formula	symmetry	system	theory	remark	result
KLiCdTe2	No. 119	-	N12-SX	doubtful	harmonic mean of the directional hole effective masses 0.475 m_e
CaO3	No. 41	-	mTASK	-	harmonic mean of the directional hole effective masses 2.103 m_e
Ba2BO3Cl	No. 164	-	DFT-r2SCAN	-	harmonic mean of the directional hole effective masses 1.741 m_e; largest normal-mode wavenumber at the simulation cell's Brillouin-zone center 1217 cm^-1
CsLiSeO4	F-43m	-	DFT-PBEsol	doubtful	harmonic mean of the directional hole effective masses 2.726 m_e
Mg3Cd2ZnS6	No. 156	-	DFT-r2SCAN	-	harmonic mean of the directional hole effective masses 0.654 m_e
Lu2O2S	No. 194	-	DFT-PBEsol	-	harmonic mean of the directional hole effective masses 1.057 m_e; modulus of rigidity (Hill average) 70.04 GPa; polycrystalline Young's modulus (Hill) 179.4 GPa; elastic stiffness c11 224.7 GPa; elastic stiffness c12 106.8 GPa
magnesite (MgCO3)	-	+0.75% biaxial strain in the (0001) plane	WC	-	harmonic mean of the directional hole effective masses 2.984 m_e; strain energy 0.883 meV/atom; average in-plane stress (tensile positive) 2.042 GPa
RbNaTeBr6	No. 149	-	PBEsol+D4	doubtful	harmonic mean of the directional hole effective masses 7.141 m_e
CsBe4P3	P4/mmm	-	DFT-PBEsol	-	harmonic mean of the directional hole effective masses 0.290 m_e; modulus of rigidity (Hill average) 44.25 GPa; polycrystalline Young's modulus (Hill) 105.3 GPa; elastic stiffness c11 153.8 GPa; elastic stiffness c12 8.85 GPa
NbBiO5	No. 85	-	DFT-r2SCAN	-	harmonic mean of the directional hole effective masses 2.880 m_e
GaAl4N5	R3m	-	DFT-r2SCAN	-	harmonic mean of the directional hole effective masses 0.698 m_e
In4AlSb5	I-4	-	AK13	-	harmonic mean of the directional hole effective masses 0.114 m_e
RbMgAs	No. 129	-	DFT-r2SCAN	-	harmonic mean of the directional hole effective masses 0.655 m_e
Fr2MoAgBr6	No. 225	-	DFT-PBEsol	-	harmonic mean of the directional hole effective masses 2.056 m_e; modulus of rigidity (Hill average) 11.29 GPa; polycrystalline Young's modulus (Hill) 30.12 GPa; elastic stiffness c11 45.85 GPa; elastic stiffness c12 22.47 GPa; elastic stiffness c44 11.02 GPa
Fr2NaH3	No. 139	-	DFT-PBEsol	-	harmonic mean of the directional hole effective masses 2.041 m_e; modulus of rigidity (Hill average) 9.08 GPa; polycrystalline Young's modulus (Hill) 20.98 GPa; elastic stiffness c11 19.14 GPa; elastic stiffness c12 5.87 GPa
TiSe2Cl2	No. 2	-	rVV10	-	harmonic mean of the directional hole effective masses 1.517 m_e; modulus of rigidity (Hill average) 15.26 GPa; polycrystalline Young's modulus (Hill) 38.86 GPa; Poisson's ratio (Voigt–Reuss–Hill average) 0.273
TaNS	No. 166	-	rev-vdW-DF2	-	harmonic mean of the directional hole effective masses 2.168 m_e
B2NP	I-42d	-	SOGGA11	-	harmonic mean of the directional hole effective masses 0.698 m_e; modulus of rigidity (Hill average) 226.0 GPa; polycrystalline Young's modulus (Hill) 522.2 GPa; elastic stiffness c11 501.2 GPa; elastic stiffness c12 123.9 GPa
KVI3	No. 194	-	DFT-r2SCAN	not the ground state; doubtful	harmonic mean of the directional hole effective masses 4.165 m_e
YScV2O8	No. 82	-	GAM	-	harmonic mean of the directional hole effective masses 2.105 m_e
Li2SnGeSe2S2	No. 42	-	DFT-r2SCAN	-	harmonic mean of the directional hole effective masses 0.539 m_e
Mg2Hg2ZnS5	No. 8	-	DFT-PBEsol	-	harmonic mean of the directional hole effective masses 0.381 m_e; modulus of rigidity (Hill average) 19.17 GPa; polycrystalline Young's modulus (Hill) 52.12 GPa; Poisson's ratio (Voigt–Reuss–Hill average) 0.359; polycrystalline longitudinal sound velocity 4.218 km/s; transverse wave speed cT in a polycrystalline solid 1.976 km/s
Hg3MgS2Se2	No. 35	-	TASK	-	harmonic mean of the directional hole effective masses 0.342 m_e
Li2ScAlO4	No. 121	-	mBJ	doubtful	harmonic mean of the directional hole effective masses 3.323 m_e
Lu3AgO6	No. 2	-	rev-vdW-DF2	doubtful	harmonic mean of the directional hole effective masses 1.382 m_e
K2AgLiTeSe	No. 24	-	r²SCAN+D4	doubtful	harmonic mean of the directional hole effective masses 0.539 m_e
MgBeSi2As4	No. 82	-	DFT-PBEsol	-	harmonic mean of the directional hole effective masses 0.250 m_e; modulus of rigidity (Hill average) 38.22 GPa; polycrystalline Young's modulus (Hill) 97.30 GPa; elastic stiffness c11 106.8 GPa; elastic stiffness c12 51.48 GPa
Mg2SiGeP4	No. 82	-	AM05	-	harmonic mean of the directional hole effective masses 0.336 m_e
BaB2HfO6	No. 148	-	rev-vdW-DF2	-	harmonic mean of the directional hole effective masses 4.136 m_e
KLi5F6	No. 12	-	DFT-r2SCAN	doubtful	harmonic mean of the directional hole effective masses 2.753 m_e
Mg7S2Se3Te2	No. 160	-	DFT-PBEsol	-	harmonic mean of the directional hole effective masses 0.485 m_e
Na2PdS2	No. 36	-	DFT (LDA)	-	harmonic mean of the directional hole effective masses 1.617 m_e